Calculated properties

Calculations on Cu-for-Si substitution at the CSL interface of tetragonal MoSi2(110) and TiN(111) (N-terminated) (substituting on the most open Si site, one solute atom per 0.71 nm², matched at 4:9 surface cells, rotated by 0.1°, TiN strained by 0.9% and 0.6%) with DFT-r2SCAN (remark: not checked against measurements; an idealized interface, with no sites tried inside the TiN) yield an energy change on moving the solute from a substitutional site in bulk MoSi2 to the segregation site of -0.30 eV.
With DFT-r2SCAN, we obtain for the Co_Si substitutional defect at the (114) symmetric [1-10]-tilt grain boundary in C11b MoSi2 (substituting on the most compressed Si site, one solute atom per 0.81 nm²) (remark: not checked against measurements) an energy change on moving the solute from a substitutional site in bulk MoSi2 to the segregation site of -0.86 eV.